| Formula | Space group | Case | Functional | Result |
|---|---|---|---|---|
| Ti₂TaW₃ | P3m1, No. 156 | (112̄0) slab, 6.7 Å film | DFT (LDA) | density of states within about 0.2 eV of the Fermi level 1.292 states/eV per atom |
| PtBi2 | P31m | - | DFT (PBEsol) | density of states within about 0.2 eV of the Fermi level 0.402 states/eV per atom |
| CoPd₂Ni | Pmmm, No. 47 | - | DFT (LDA) | density of states within about 0.2 eV of the Fermi level 1.246 states/eV per atom; mean Fermi velocity 2.747 10⁵ m/s; spin polarisation near the Fermi level -67.84 %; largest spin moment on one atom 1.868 μB |
| NbSn₂ | Fddd, No. 70 | (010) slab, 7.4 Å film | DFT (PBEsol) | density of states within about 0.2 eV of the Fermi level 0.749 states/eV per atom |
| Ru | - | (0001) film, about 13 Å thick, with Pt for the outermost Ru | DFT (PBE) | density of states within about 0.2 eV of the Fermi level 0.947 states/eV per atom |
| PtCoOSe | R3m, No. 160 | (112̄0) slab, 4.6 Å film | DFT (PBE) | density of states within about 0.2 eV of the Fermi level 0.997 states/eV per atom |
| TaWS4 | Cm | sheet, 2 layers | optB86b-vdW | density of states within about 0.2 eV of the Fermi level 0.449 states/eV per atom |
| HfNbS4 | P2/m | - | DFT (LDA) | density of states within about 0.2 eV of the Fermi level 0.389 states/eV per atom |